HgAl2Te4 (P-42m): calculated and measured properties

Lattice constant a
- calculated, HSE06: 5.986 Å
- calculated, r2SCAN: 5.998 Å
- expt.: 6 Å

Lattice constant c
- calculated, r2SCAN: 6.392 Å
- calculated, HSE06: 6.389 Å
- expt.: 6.05 Å